Crystal, Case, Functional, Remark, Result
"WCp2H2 adsorbed on hydroxylated α-Al2O3(0001), with 15.3 bridging OH per nm²", "molecular adsorption, coverage 0.73 nm⁻²", r2SCAN+rVV10, -, "surface distortion energy 0.11 eV; ΔE_def of the adsorbate 0.02 eV; interaction energy (E_int) of the distorted fragments, adsorbate and surface -1.08 eV; non-local dispersion part of the adsorption energy -0.50 eV"
GaMe3 adsorbed on α-cristobalite SiO2(101) with 4.9 single silanols per nm², "molecular adsorption, coverage 0.61 nm⁻²", r2SCAN+rVV10, -, "surface distortion energy 0.13 eV; ΔE_def of the adsorbate 0.09 eV; interaction energy (E_int) of the distorted fragments, adsorbate and surface -1.03 eV; non-local dispersion part of the adsorption energy -0.28 eV"
CH3(ads) on clean Ir(111), "molecular adsorption, coverage 0.98 nm⁻²", r2SCAN+rVV10, -, "surface distortion energy 0.09 eV; ΔE_def of the adsorbate 0.31 eV; interaction energy (E_int) of the distorted fragments, adsorbate and surface -2.47 eV; non-local dispersion part of the adsorption energy -0.18 eV; adsorption-induced change in zero-point energy 0.16 eV; highest harmonic wavenumber of the adsorbate 3105 1/cm"
SiH(NMe2)3 adsorbed on β-Si3N4(0001) with 6.0 F and 6.0 NH per nm², "molecular adsorption, coverage 0.67 nm⁻²", r2SCAN+rVV10, -, "surface distortion energy 0.01 eV; ΔE_def of the adsorbate 0.09 eV; interaction energy (E_int) of the distorted fragments, adsorbate and surface -0.82 eV; non-local dispersion part of the adsorption energy -0.52 eV"
"tBuNH2 adsorbed on bare NiSi(010), in the setting Pnma, whose b is the shortest axis", "molecular adsorption, coverage 0.89 nm⁻²", r2SCAN+rVV10, "the thin slab distorts; the surface is metastable, as it has a lower form", "surface distortion energy 0.05 eV; ΔE_def of the adsorbate 0.09 eV; interaction energy (E_int) of the distorted fragments, adsorbate and surface -1.97 eV; non-local dispersion part of the adsorption energy -0.43 eV"
SiHMe3 adsorbed on bare Ti(0001), "coverage 0.84 per nm², intact", r2SCAN+rVV10, "the slab's magnetism is unchecked; the slab's magnetism is probably much exaggerated; at best metastable, as a reacted form is lower in r2SCAN+rVV10", "surface distortion energy 0.01 eV; ΔE_def of the adsorbate 0.14 eV; interaction energy (E_int) of the distorted fragments, adsorbate and surface -0.91 eV; non-local dispersion part of the adsorption energy -0.39 eV"
"acetone adsorbed on 4H-SiC(0001), with one OH on each top Si atom", "molecular adsorption, coverage 1.02 nm⁻²", r2SCAN+rVV10, an idealized termination, "surface distortion energy 0.23 eV; ΔE_def of the adsorbate 0.01 eV; interaction energy (E_int) of the distorted fragments, adsorbate and surface -0.69 eV; non-local dispersion part of the adsorption energy -0.25 eV"
"HfCp(NMe2)3 adsorbed on bare Ge(100), with buckled dimers (p(2×2))", "molecular adsorption, coverage 0.78 nm⁻²", r2SCAN+rVV10, "partly dissociated, with a bond stretched by over 18%", "surface distortion energy 1.00 eV; ΔE_def of the adsorbate 2.92 eV; interaction energy (E_int) of the distorted fragments, adsorbate and surface -5.84 eV; non-local dispersion part of the adsorption energy -0.93 eV"
Hf(NMe2)4 adsorbed on amorphous HfO2 with 6.7 F per nm², "molecular adsorption, coverage 0.84 nm⁻²", r2SCAN+rVV10, "one small patch, and a learned potential made the glass; the surface is metastable, as it has a lower form", "surface distortion energy 0.65 eV; ΔE_def of the adsorbate 1.23 eV; interaction energy (E_int) of the distorted fragments, adsorbate and surface -4.77 eV; non-local dispersion part of the adsorption energy -1.02 eV"
Al(NMe2)3 adsorbed on bare W(110), "coverage 0.88 per nm², intact", r2SCAN+rVV10, -, "surface distortion energy 0.37 eV; ΔE_def of the adsorbate 1.58 eV; interaction energy (E_int) of the distorted fragments, adsorbate and surface -5.73 eV; non-local dispersion part of the adsorption energy -1.16 eV"
W(CO)6 on clean TiN(100), "molecular adsorption, coverage 0.86 nm⁻²", r2SCAN+rVV10, -, "surface distortion energy 0.92 eV; ΔE_def of the adsorbate 2.01 eV; interaction energy (E_int) of the distorted fragments, adsorbate and surface -4.63 eV; non-local dispersion part of the adsorption energy -0.74 eV"
AlMe2Cl adsorbed on bare C54-TiSi2(001), "molecular adsorption, coverage 0.64 nm⁻²", r2SCAN+rVV10, "the thin slab distorts; the surface is metastable, as it has a lower form; at best metastable, as a reacted form is lower in r2SCAN+rVV10", "surface distortion energy 0.31 eV; ΔE_def of the adsorbate 1.19 eV; interaction energy (E_int) of the distorted fragments, adsorbate and surface -3.70 eV; non-local dispersion part of the adsorption energy -0.41 eV"
SF6(ads) on clean Co(0001), "molecular adsorption, coverage 1.19 nm⁻²", r2SCAN+rVV10, "at best metastable, as a reacted form is lower in r2SCAN+rVV10", "surface distortion energy 0.00 eV; ΔE_def of the adsorbate 0.00 eV; interaction energy (E_int) of the distorted fragments, adsorbate and surface -0.28 eV; non-local dispersion part of the adsorption energy -0.23 eV"
"CO adsorbed on Ru(0001), with a quarter layer of O in hcp hollows (2×2)", "coverage 0.99 per nm², intact", r2SCAN+rVV10, -, "surface distortion energy 0.11 eV; ΔE_def of the adsorbate 0.03 eV; interaction energy (E_int) of the distorted fragments, adsorbate and surface -2.33 eV; non-local dispersion part of the adsorption energy -0.18 eV; adsorption-induced change in zero-point energy 0.08 eV; highest harmonic wavenumber of the adsorbate 2028 1/cm"
trifluoroacetylacetone (enol) adsorbed on bare Mo(110), "coverage 0.89 per nm², intact", r2SCAN+rVV10, -, "surface distortion energy 0.30 eV; ΔE_def of the adsorbate 3.71 eV; interaction energy (E_int) of the distorted fragments, adsorbate and surface -7.21 eV; non-local dispersion part of the adsorption energy -0.77 eV"
HCl adsorbed on amorphous Ta2O5 with 4.7 OH per nm², "coverage 0.79 per nm², intact", r2SCAN+rVV10, "one small patch, and a learned potential made the glass; the surface is metastable, as it has a lower form; at best metastable, as a reacted form is lower in r2SCAN+rVV10", "surface distortion energy 0.05 eV; ΔE_def of the adsorbate 0.03 eV; interaction energy (E_int) of the distorted fragments, adsorbate and surface -0.56 eV; non-local dispersion part of the adsorption energy -0.16 eV; adsorption-induced change in zero-point energy 0.05 eV; highest harmonic wavenumber of the adsorbate 2428 1/cm"
SiH2Cl2 adsorbed on silicon (100)-(2×1) terminated with one Cl per dimer atom, "molecular adsorption, coverage 0.85 nm⁻²", r2SCAN+rVV10, -, "surface distortion energy 0.00 eV; ΔE_def of the adsorbate 0.00 eV; interaction energy (E_int) of the distorted fragments, adsorbate and surface -0.24 eV; non-local dispersion part of the adsorption energy -0.17 eV; adsorption-induced change in zero-point energy 0.01 eV; highest harmonic wavenumber of the adsorbate 2285 1/cm"
"SiMe3(OEt) adsorbed on diamond(100)-(2×1), with one H on each dimer atom", "molecular adsorption, coverage 0.99 nm⁻²", r2SCAN+rVV10, -, "surface distortion energy 0.00 eV; ΔE_def of the adsorbate 0.02 eV; interaction energy (E_int) of the distorted fragments, adsorbate and surface -0.52 eV; non-local dispersion part of the adsorption energy -0.41 eV"
"Mo(CO)6 on (2×1) Si0.5Ge0.5(100) with the dimer dangling bonds saturated by hydrogen, one H per dimer atom", "molecular adsorption, coverage 0.82 nm⁻²", r2SCAN+rVV10, one random arrangement of the alloy, "surface distortion energy 0.00 eV; ΔE_def of the adsorbate 0.00 eV; interaction energy (E_int) of the distorted fragments, adsorbate and surface -0.43 eV; non-local dispersion part of the adsorption energy -0.35 eV"
SiHCl3 on the fluorinated β-Ga2O3(010) surface carrying 2.9 terminal and 8.7 bridging F atoms per nm², "molecular adsorption, coverage 0.73 nm⁻²", r2SCAN+rVV10, "the surface is metastable, as it has a lower form; at best metastable, as a reacted form is lower in r2SCAN+rVV10", "surface distortion energy 0.83 eV; ΔE_def of the adsorbate 1.46 eV; interaction energy (E_int) of the distorted fragments, adsorbate and surface -3.19 eV; non-local dispersion part of the adsorption energy -0.41 eV; adsorption-induced change in zero-point energy 0.04 eV; highest harmonic wavenumber of the adsorbate 2245 1/cm"
adsorbed H atom on the bare (10-10) surface of GaN, coverage of 1.01 nm⁻², r2SCAN+rVV10, -, "surface distortion energy 0.95 eV; interaction energy (E_int) of the distorted fragments, adsorbate and surface -4.03 eV; non-local dispersion part of the adsorption energy -0.03 eV; adsorption-induced change in zero-point energy 0.32 eV; highest harmonic wavenumber of the adsorbate 3344 1/cm"
"EtSH adsorbed on bare θ-TaN(0001), ending in Ta", "molecular adsorption, coverage 1.12 nm⁻²", r2SCAN+rVV10, "the surface is metastable, as it has a lower form; at best metastable, as a reacted form is lower in r2SCAN+rVV10", "surface distortion energy 0.06 eV; ΔE_def of the adsorbate 0.04 eV; interaction energy (E_int) of the distorted fragments, adsorbate and surface -2.56 eV; non-local dispersion part of the adsorption energy -0.39 eV"
"TiF4 precursor or gas species adsorbed on hydroxylated anatase TiO2(001), terminal OH site density 4.7/nm²", "molecular adsorption, coverage 0.78 nm⁻²", r2SCAN+rVV10, "partly dissociated, with a bond stretched by over 18%; the real surface's reconstruction is left out", "surface distortion energy 2.98 eV; ΔE_def of the adsorbate 3.54 eV; interaction energy (E_int) of the distorted fragments, adsorbate and surface -8.12 eV; non-local dispersion part of the adsorption energy -0.38 eV; adsorption-induced change in zero-point energy 0.04 eV; highest harmonic wavenumber of the adsorbate 755 1/cm"
H2S on AlN(0001) with 75% of top Al sites capped by OH and 25% by H2O, "molecular adsorption, coverage 1.00 nm⁻²", r2SCAN+rVV10, "the slab has an unscreened polarization field; the surface is metastable, as it has a lower form", "surface distortion energy 0.10 eV; ΔE_def of the adsorbate 0.00 eV; interaction energy (E_int) of the distorted fragments, adsorbate and surface -0.41 eV; non-local dispersion part of the adsorption energy -0.12 eV; adsorption-induced change in zero-point energy 0.06 eV; highest harmonic wavenumber of the adsorbate 2699 1/cm"
"Hf(NMe2)4 adsorbed on hydroxylated wurtzite ZnO(10-10), with 3.0 terminal OH, 3.0 bridging OH and 3.0 H2O per nm²", "molecular adsorption, coverage 0.75 nm⁻²", r2SCAN+rVV10, "at best metastable, as a reacted form is lower in r2SCAN+rVV10", "surface distortion energy 1.17 eV; ΔE_def of the adsorbate 0.83 eV; interaction energy (E_int) of the distorted fragments, adsorbate and surface -3.61 eV; non-local dispersion part of the adsorption energy -0.84 eV"
RuO4 on clean monoclinic WO3(001), "molecular adsorption, coverage 0.92 nm⁻²", r2SCAN+rVV10, -, "surface distortion energy 0.11 eV; ΔE_def of the adsorbate 0.04 eV; interaction energy (E_int) of the distorted fragments, adsorbate and surface -1.01 eV; non-local dispersion part of the adsorption energy -0.35 eV; adsorption-induced change in zero-point energy 0.03 eV; highest harmonic wavenumber of the adsorbate 996 1/cm"
"hydroxylated rutile SnO2(110) with 4.7 terminal OH and 4.7 bridging OH per nm², with O2 adsorbed", "molecular adsorption, coverage 0.78 nm⁻²", r2SCAN+rVV10, -, "surface distortion energy 0.00 eV; ΔE_def of the adsorbate 0.00 eV; interaction energy (E_int) of the distorted fragments, adsorbate and surface -0.15 eV; non-local dispersion part of the adsorption energy -0.10 eV; adsorption-induced change in zero-point energy 0.02 eV; highest harmonic wavenumber of the adsorbate 1623 1/cm"
SiH3(NMe2) adsorbed on bare amorphous InGaZnO4, "molecular adsorption, coverage 0.86 nm⁻²", r2SCAN+rVV10, "one small patch, and a learned potential made the glass; at best metastable, as a reacted form is lower in r2SCAN+rVV10", "surface distortion energy 0.85 eV; ΔE_def of the adsorbate 1.93 eV; interaction energy (E_int) of the distorted fragments, adsorbate and surface -5.01 eV; non-local dispersion part of the adsorption energy -0.45 eV"
"N,N'-diisopropylacetamidine adsorbed on bare Cu(111)", "molecular adsorption, coverage 0.67 nm⁻²", r2SCAN+rVV10, -, "surface distortion energy 0.14 eV; ΔE_def of the adsorbate 1.13 eV; interaction energy (E_int) of the distorted fragments, adsorbate and surface -2.41 eV; non-local dispersion part of the adsorption energy -0.81 eV"